DFT results

LAK on r²SCAN geometries predicts that an O atom (bonded to 2 In, 1 Ga and 1 Zn; 2.96 Å from the defect) at interstitial H (charge +1; as a hydroxyl; nearest metals In at 2.5 Å, In at 2.5 Å, In at 2.7 Å, Zn at 3.0 Å and In at 3.3 Å) in amorphous In-Ga-Zn oxide (In:Ga:Zn = 2:1:2) (remark: such values missed their lab check; a learned potential made the glass) has a ¹⁷O quadrupolar coupling constant C_Q of 3.39 MHz.
RPBE on rescaled r²SCAN geometries predicts that one H atom captured by the Nb monovacancy in hexagonal NbSi2 (P6_222) (H coordination: 2 Si + 1 Nb, incl. E_f of the Nb vacancy, μ_H from H2(g), μ_Nb from elemental Nb) (remark: not checked against measurements) has a heat of solution without zero-point correction of 4.01 eV and a solution energy including r2SCAN zero-point energy of 4.06 eV.
DFT-HSE06 gives interstitial F (F_{i}) in cubic ordered ZnSe0.25S0.75 (P-43m) (ordered alloy, elemental reference states for all atomic chemical potentials) (remark: a lower state may be missing; not checked against measurements) a formation energy (EF = Eg/2) of -1.97 eV, a most stable charge state with the Fermi level at midgap of -1 e, a formation energy at the VBM for charge state +1 of -1.35 eV and a formation energy at the VBM for charge state -1 of -0.45 eV.
DFT-r2SCAN predicts that an In atom (bonded to 6 O; 3.99 Å from the defect) at an O vacancy (charge +2; the missing O was bonded to 2 In and 1 Zn; nearest metals In at 2.4 Å, Zn at 2.5 Å, In at 2.6 Å, In at 3.3 Å and In at 3.6 Å) in amorphous InGaZnO_x (In/Ga/Zn molar ratio 10/1/1) (remark: such values missed their lab check, which had only other elements; a learned potential made the glass; the structure isn't a minimum in HSE06; includes a lasting rearrangement of the glass) has a ¹¹⁵In quadrupolar coupling constant C_Q of 306 MHz and a quadrupolar asymmetry parameter ηQ of 0.29.
optB88-vdW on rev-vdW-DF2 geometries predicts that an ordered monolayer of the carboxylic acid C13H26O2 (R-COOH → RCOO* + ½ H2, R = dodecyl) on clean Ir(111) (areal density 5.24 nm⁻², 1-molecule supercell) (remark: not checked against measurements; noisy by about 0.05 eV) has a substrate work function before coating of 5.77 eV.
DFT-PBEsol predicts that wurtzite GaN with Ca on 18.8% of the cation sites and compensating vacancies on 6.25% of the N sites (stress-free, one quasi-random Ga39Ca9N45 cell) (remark: not checked against measurements) has a unit-cell edge length a of 3.283 angstrom and a c-axis lattice constant of 5.283 angstrom.
r²SCAN+rVV10 predicts that the etch step (*N)(*O)2Si(NH2) + HCl(g) → (*N)(*O)SiCl(NH2) + *OH (HCl breaking the Si-O back bond) on amorphous Si2N2O terminated with 1.7 NH2, 3.4 OH and 3.4 NH groups per nm² (cleavage of the 1.63 Å bond of the Si initially coordinated by O at 1.63 and 1.64 Å and N at 1.71 and 1.72 Å, cell area 1.18 nm²) (remark: not checked against measurements; its edge-sharing tetrahedra may be unusually reactive; one patch of a glass that a learned potential made; one site of one small amorphous model; the surface is metastable, as it has a lower form) has a reaction energy ΔEr (product relative to isolated reactants) of 0.13 eV.
r²SCAN molecular dynamics predicts that one impact of a neutral 50 eV Ar atom on β-Si3N4(0001) with 6.0 NH2 and 6.0 NH per nm² and a NH2-for-F exchange density of 4.0 nm⁻² (incident normal to the surface, aimed at a point 0.1 Å from the highest Si atom, on a line 0.54 Å from H 0.8 Å above the top and 0.95 Å from N at the top, slab at 0 K, depths below the host's highest atom, with negative values above it) (remark: one trajectory, not a mean) has a ΔE_pot at 29.5 fs of 17.91 eV, a ΔE_pot at 31.7 fs of 22.80 eV, a ΔE_pot at 57.2 fs of 31.69 eV, a ΔE_pot at 74.9 fs of 29.10 eV, a ΔE_pot at 92.5 fs of 25.37 eV and a ΔE_pot at 126 fs of 24.08 eV.
r²SCAN+rVV10//rev-vdW-DF2 predicts that CoI2 on Co/Si-terminated CoSi2(110) (remark: the same calculation in rev-vdW-DF2 missed its lab check) has an Ead (negative = bound) of -3.40 eV and a reaction energy of formation from solid cobalt, gaseous HI and gaseous H2 of -2.88 eV.
HSE06-D3(BJ)//r²SCAN+rVV10 gives the etch step Cl(g) → Cl (on its neighbour Si), with the surface's Ge-Si parted (the first reaction of Cl• near the Ge-Si dimer bond of (*Si)2(*SiCl)GeCl) on Si0.5Ge0.5(100)(2×1) with one Cl per dimer atom (near the site: one Si atom starts bonded to Cl at 2.04, Ge at 2.38, Ge at 2.39, Ge at 2.46 Å, 1.22 nm² cell) (remark: not checked against measurements; a structure isn't fully relaxed; its electronic state is in doubt; one random arrangement of the alloy; without the halogen atom's spin-orbit coupling) a ΔE from the separated reactants to the product of -1.52 eV.
TASK on r²SCAN geometries predicts that α-Ga2O3 (R-3c) containing 1.3×10²¹ cm⁻³ substitutional Cl on O sites (2.08% site fraction) (periodic charge-neutral doping, pristine r2SCAN lattice constants, SOC not included) (remark: not checked against measurements) has an EF − EC (rigid-band approximation, undoped host at the same electron concentration) of 1.208 eV and a N(EF) of the undoped host with rigid bands filled to the same electron concentration of 2e+21 per eV per cm³.
TASK on r²SCAN geometries gives the P-4m2 phase of Si3Ge with bismuth substituted for 3.12% of its germanium atoms (3.8×10²⁰ dopants per cm³) (ordered alloy, periodic dopants in charge state q = 0, undoped lattice parameters from r2SCAN, w/o SOC) (remark: the same calculation in HSE06 missed its lab check) a calculated carrier-induced bandgap shift at matched electron density (undoped host, uniform neutralising background) of -0.014 eV.